First-principles data

transition-state theory on PBE0-D3(BJ) with Lindemann falloff predicts that the gas-phase reaction Ni(tmeda)Cl2 → Ni(CH3N(CH2)CH2CH2N(CH3)CH3)Cl + HCl (tmeda: tetramethylethylenediamine) (remark: the same calculation in ωB97M-V missed its lab check on main-group rates; the saddle lies below the separated products; a ground state's spin is unsure; a bond opens before this saddle, over an unknown barrier) has a log₁₀ kub (s⁻¹), upper bound at T = 300 °C and p(N2) = 100 Pa of -5.3.

B3LYP-D4/C-PCM with no outer waters gives aqueous [In(OH)4]⁻ (tetrahedral, singlet) an oxygen–hydrogen bond length for the most positive hydrogen of 0.969 angstrom, a ZPE of 126.4 kJ mol⁻¹, a harmonic wavenumber of the In–ligand breathing mode (symmetric stretch) of 500 cm-1 and a coordination number of In of 4.

r2SCAN-D4//ωB97X-D3(BJ) gives gaseous ZrCp2Cl⁻ (singlet, anion of: chlorobis(cyclopentadienyl)zirconium) (remark: a ground state's spin is unsure) a singlet–triplet electronic energy gap (ET − ES) of -0.03 eV.

GGA-PBEsol gives v_Co-mediated Ti_Co diffusion in fluorite-type cobalt disilicide in Fm-3m (path: the lowest for long-range travel) (remark: not checked against measurements) a lowest principal value of the migration dipole tensor, P_saddle − ⟨P_ground⟩ with the ground state averaged over its orientations (positive when it dilates the lattice) of -0.3 eV, a ΔP2 (ΔP1 ≤ ΔP2 ≤ ΔP3), principal values of the saddle-point elastic dipole minus the orientation-averaged ground-state dipole, positive = expansive of 9.5 eV and a largest principal value of the saddle-point elastic dipole tensor relative to the orientationally averaged ground-state dipole tensor (positive for lattice expansion) of 13.3 eV.

r2SCAN+rVV10 gives the polar Pca2₁ phase of ZrO2 with 3.12 cat.% Ba and compensating vacancies on 1.56% of O sites (zero external stress, random alloy modelled by one Zr31BaO63 SQS) a volume per cation site of 34.22 Å³ and a mean anion polar displacement (fluorite reference) of 0.290 angstrom.

HSE06 ΔSCF on r2SCAN geometries gives Cl_P in zinc-blende indium monophosphide (charge +2, atom: In with 3 P at 2.51 Å and 1 Cl at 2.87 Å, 2.9 Å from the defect) (remark: such values missed their lab check, which had only other elements; one k-point can split like atoms by about 0.3 eV) an In 3d core-level shift (CLS) referenced to the ideal bulk crystal of 1.06 eV.

RPBE predicts that Ta at the coincidence interface of Ru(0001) with Ta-terminated WC-type TaN(0001) (1 solute per 1.01 nm², 16:13 surface unit cell match, twist angle 13.9°, TaN strain 2.2% and 2.2%) (remark: the same calculation in r2SCAN missed its lab check; an idealized interface, with no sites tried inside the TaN; the conductor would break within itself first) has a Rice-Wang change in work of separation per solute atom, solute on the TaN fracture surface (negative if embrittling) of 1.93 eV.

RPBE ΔSCF on r2SCAN+rVV10 geometries gives an F atom (bonded to Mo; F-Mo 1.87 Å) of intact adsorbed MoF6 on bare Rh(111) (coverage 1.01 per nm²) (remark: not checked against measurements; a charge-transfer final state, so the main line may lie higher) a F 1s BE shift (after adding the work function of the surface without adsorbates, reference: F attached to Mo in MoF6 vapor) of -5.03 eV.